RbCsNa2SeS (space group Imm2) | DD-r²SCANH | calculated E_g 4.28 eV
Ti2RhPtGa2 (space group P-6m2, hexagonal) | SevenNet-l3i5 (machine-learned potential) (remark: without LO-TO splitting) | maximum zone-center phonon frequency (no LO-TO splitting) 235 1/cm